With r²SCAN, we obtain for La2Sc3In4 (space group P21/c) a La 5d projected DOS at the Fermi level (states/eV per La atom) of 0.63, a La 4f projected DOS at the Fermi level (states/eV per La atom) of 0.058, a Sc 3d projected DOS at the Fermi level (states/eV per Sc atom) of 0.71, an In 5s projected DOS at the Fermi level (states/eV per In atom) of 0.010 and an In 5p projected DOS at the Fermi level (states/eV per In atom) of 0.40.

With r²SCAN, we obtain for BaVF7 (space group P21/m) a hole effective mass along [010] of 5.7 m_0, a hole effective mass along a direction 10° from [10−1] of 12 m_0 and a mh* (24° from a*) of 18 m_0.